- O4WZn (F-43m): HSE06@PBE calculated Eg^dir 6.690 eV